Computed values

- 0.25 ML O(hcp)/Ru(0001)-(2×2), surface Ru atom (bonded to O and 9 Ru, and to C of the adsorbate; 1.0 Å below the adsorbate-free surface's top heavy atom; one of 2 alike) beside reacted ZnEt2 (split into C2H5Zn (on Ru) and C2H5 (on Ru)), adsorbed at a surface density of 0.57 × 10¹⁴ per cm²: PBEsol ΔSCF on r²SCAN+rVV10 geometries (remark: its lab check passed, but had no case like this; other products may be lower) Ru 3d5/2 core-level binding energy relative to EF (calibrated against one experimental peak) 280.14 eV, binding energy offset of the ruthenium 3d5/2 photoemission peak from the substrate's own peak 0.15 eV